DFT results

r2SCAN+U gives Li3V5O8 (P2/m) a maximum local magnetic moment of 2.09 μB, a magnetization of 0.16 T and a FM stabilisation energy against the most favourable competing order of -132 meV per magnetic atom. r²SCAN predicts that GdTi$_3$Te$_6$ (R-3, no. 148) has a maximum local magnetic moment of 7.01 μB and a magnetization of 0.24 T. r²SCAN predicts that Mn$_6$SiBC$_2$ (Pmma, no. 51) has a maximum local magnetic moment of 2.71 μB, a magnetization of 1.67 T, an abs((N_↑ − N_↓)/(N_↑ + N_↓)) at E$_F$ of 30 % and a FM stabilisation energy against the most favourable competing order of 57 meV per magnetic atom. r²SCAN gives Rb3Gd2O5 (P2/m) a maximum local magnetic moment of 6.87 μB, a magnetization of 0.00 T and a FM stabilisation energy against the most favourable competing order of -4 meV per magnetic atom. r²SCAN predicts that Ti$_2$AuZn (I4/mmm, no. 139) has a maximum local magnetic moment of 0.78 μB, a magnetization of 0.00 T, an abs((N_↑ − N_↓)/(N_↑ + N_↓)) at E$_F$ of 0.0 % and a FM stabilisation energy against the most favourable competing order of -9 meV per magnetic atom. r²SCAN gives Ni2In-type MnCoSi a maximum local magnetic moment of 3.28 μB, a magnetization of 0.00 T, an abs((N_↑ − N_↓)/(N_↑ + N_↓)) at E$_F$ of 0.0 % and a FM stabilisation energy against the most favourable competing order of -23 meV per magnetic atom. When MnCoSi (TiNiSi type, Pnma) is measured, the ordered moment is 2.6 μB (for Mn). r²SCAN gives KCoFeS$_2$ (I-4m2, no. 119) a maximum local magnetic moment of 3.24 μB, a magnetization of 0.75 T, an abs((N_↑ − N_↓)/(N_↑ + N_↓)) at E$_F$ of 100 % and a FM stabilisation energy against the most favourable competing order of 0.0 meV per magnetic atom. r2SCAN+U predicts that Mg2FeWO6 (P1) has a maximum local magnetic moment of 3.87 μB, a magnetization of 0.43 T and a FM stabilisation energy against the most favourable competing order of -14.6 meV per magnetic atom.